Computed values

Calculations on Y₂GeTiO₆ (space group R32, #155) with MACE-MPA-0+D3(BJ) (machine-learned potential) yield a formation energy of -2.8 eV per atom.

With DFT (PBE), we obtain for CaCl2-type PtO₂ (biaxially strained by +1.2% in the (001) plane) an energy relative to the unstrained cell of 3.090 meV/atom and a mean in-plane stress, positive in tension of 4.016 GPa.

With DFT (PBEsol), we obtain for TaCu₂TlS₄ (space group Ama2, #40) (biaxially strained by +2.4% in the (001) plane) an energy relative to the unstrained cell of 2.092 meV/atom and a mean in-plane stress, positive in tension of 0.683 GPa.

With DFT-LDA, we obtain for MoW₃S₂Se₆ (space group Pm, #6) (remark: doubtful: it includes the strain energy of another functional's geometry) a formation energy of -0.7 eV per atom.